Calculated properties

crystal  case  method  remark  result
amorphous In-Ga-Zn oxide (In:Ga:Zn = 4:1:1)  Zn atom (neighbours O at 1.93, 1.98, 2.00 and 2.40 Å; H at 1.69 Å; nearest metal Ga at 2.92 Å; 1.69 Å from the defect) at interstitial H (charge -1; as H on metal; nearest metals Zn at 1.7 Å, In at 1.8 Å, Ga at 2.8 Å, In at 3.3 Å and In at 3.4 Å)  LAK on r2SCAN geometries  such values missed their lab check; a learned potential made the glass; usually not the lowest form at this charge  ⁶⁷Zn C_Q -21.6 MHz; quadrupolar asymmetry 0.49
Pb monomer on Ru(10-10)  -  transition-state theory on PBEsol  the same calculation in r2SCAN+rVV10 missed its lab check on barriers  Γ_hop per path in the second easiest direction at 25 °C 6.6e-06 s⁻¹; Γ_hop per path in the second easiest direction at 100 °C 0.020 s⁻¹; Γ_hop per path in the second easiest direction at 250 °C 180 s⁻¹; Γ_hop per path in the second easiest direction at 400 °C 28000 s⁻¹